crystal  case  theory  remark  d(F–H) in the adsorbate [Å]
HF adsorbed on Al-terminated γ-TiAl(110)  -  rev-vdW-DF2  some starts fell apart, so it may be short-lived  0.95
HF adsorbed on Rh(111) with an N precoverage of 6.0 nm⁻²  1.01 nm² of surface per periodic cell  rev-vdW-DF2  the layer rearranges into a lower form than its reference  0.94
HF/Cu(111) adsorption system  -  rev-vdW-DF2  -  0.95
HF adsorbed on Ru(0001) with an N precoverage of 5.9 nm⁻²  1.02 nm² of surface per periodic cell  rev-vdW-DF2  -  0.96
HF* on NiSi(010) (Ni/Si termination, cell with b < a < c)  -  rev-vdW-DF2  -  0.95
HF adsorbed on Ir(211) with an N precoverage of 3.7 nm⁻²  1.09 nm² of surface per periodic cell  rev-vdW-DF2  -  0.95